First-principles data

compound; symmetry; system; functional; remark; conduction band minimum below the vacuum level [eV]; observed
(110) Sc2InN3 surface; I4/mmm, #139; t_film = 6.9 Å; LDA; -; 3.2; -
HgTiN2; P3m1; (11-20) surface, 5.1 Å film; HSE06; -; 2.9; -
(010) RbK5Cl6 surface; C2/m, #12; t_film = 20.0 Å; PBEsol; -; 1.4; -
aluminum nitride; -; film with its surfaces parallel to the (110) planes, ~11 Å thick, outermost Al replaced by Ga; PW91; -; 3.6; -
(11-20) Sn2SiGe3 surface; P3m1, #156; hydrogen-terminated film, 8.4 Å thick; PBE+D3; -; 3.3; -
Bi3SbTe6; Cm, #8; 2D form, 2-layer; HSE06; -; 4.3; -
(11-20) CaMg2Bi2 surface; P-3m1, #164; t_film = 9.5 Å; PBEsol; -; 3.5; -
ordered In0.75Ga0.25Se0.75S0.25; Pm, #6; 2D form, 3-layer; PBE0@PBE; doubtful; 3.9; -
(010) monoclinic hafnium oxide surface; P21/c, #14; t_film = 7.7 Å; r2SCAN; -; 1.5; HfO2 (phase not stated): electron affinity = 2.5 eV
indium oxybromide; Pmmn, #59; 2D form, 1 monolayer; r2SCAN+rVV10; -; 4.6; -
(11-20) ScInGaN3 surface; P3m1, #156; t_film = 9.5 Å; LDA; -; 4.7; -
(100) ordered AgI0.5Br0.5 surface; P4/nmm, #129; t_film = 4.3 Å; PBE+D3(BJ); -; 3.6; -
Janus SnSSe; -; 2D form, 5-layer; r2SCAN+D3(BJ); doubtful; 5.0; -
SiSn; P63mc; (10-10) surface, 7.4 Å film, hydrogen-capped; PBE; -; 3.6; -
(110) ordered Hg0.5Zn0.5O surface; Cmmm, #65; t_film = 6.1 Å; PBE+D4; -; 5.3; -
(110) antifluorite potassium oxide surface; -; t_film = 4.5 Å; r2SCAN+D3(BJ)-ATM; -; 1.1; -
Mo3S4Se2; -; point defect I(S) (site 3 of 4) in a sheet, site fraction 1/12; LDA; doubtful; 4.1; -
ordered BiSbSe1.5Te1.5; Cm, #8; 2D form, 1 monolayer; PBE+D3; doubtful; 4.8; -
greenockite (cadmium sulfide); -; (10-10) face, t_film = 14.3 Å; PBE0@PBE; -; 4.0; CdS (wurtzite, P63mc): electron affinity = 4.73 eV
GaAlN2; Pmn21; (100) surface, 9.4 Å film; PBEsol; -; 3.5; -
ordered Mo0.75W0.25S2; -; 2D form; PBE; -; 4.1; -
arsenic nitride; Cmc21, #36; 2D form, 1 monolayer; LDA; -; 3.4; -
Ge4H; -; 2D form, Br-terminated in place of the outermost H; r2SCAN; -; 5.5; -
(110) NaCl-type thallium iodide surface; -; t_film = 10.1 Å; PBE0@PBE; -; 2.3; TlI (Cmcm): electron affinity = 3 eV (p-type)
boron nitride; P-6m2, #187; 2D form, 1 monolayer; optB86b-vdW; -; 1.7; BN (cubic, F-43m): electron affinity = -0.3 eV
(11-20) ordered ZnSe0.5Te0.5 surface; P3m1, #156; t_film = 8.3 Å; HSE06@PBE; -; 3.2; -
(11-20) ordered Mg0.5Cd0.5Se surface; P3m1, #156; t_film = 8.6 Å; LDA; -; 4.3; -
(100) Th2S3-type titanium(III) oxide surface; Pnma, #62; t_film = 3.9 Å; PBE; -; 4.0; -
MgCdI4; C2/m; sheet, 1 layer; PBE0@PBE; -; 3.3; -
ordered GaSe0.75S0.25; -; 2D form; PBE+D3; doubtful; 3.9; -
(0001) α-gallium oxide surface; -; t_film = 4.5 Å; PBEsol; -; 3.7; Ga2O3 (C2/m): electron affinity = 4 eV
(11-20) ordered Ga0.5Al0.5P surface; R3m, #160; t_film = 7.8 Å; r2SCAN; -; 4.2; -